{"formula": "Sr2Cu(SeO3)2Cl2", "sg": "P2_1/c, No. 14", "xc": "HSE", "calculated band gap [eV]": 3.7}
{"formula": "Y3RuIn", "sg": "Pm-3m, No. 221", "xc": "r²SCAN", "net spin moment [μB per atom]": 0.0}